{"compound": "Cu₂GeO₆Sn", "space_group": "R3, rhombohedral", "system": "at 4 gigapascals", "method": "PBE+D3(BJ)", "magnetic moment [μB/atom]": 0.20}
{"compound": "Be4TiV", "space_group": "F-43m", "system": "+0.8% biaxial strain in the (110) plane", "method": "GGA-PBEsol", "magnetic moment [μB/atom]": 0.38}